Computed values

compound	symmetry	system	theory	specific surface energy [J/m2]
Pr2NI (0001)	P63/mmc, #194	-	r2SCAN meta-GGA	0.43
bismuth oxide Bi2O3	Pccn, #56	(100) slab	r2SCAN meta-GGA	0.21